Computed values

According to DFT-PBE, TiO [P42/mmc] (pressurized to 10 GPa) has a ⟨v_F⟩ of 2.148 10⁵ m/s.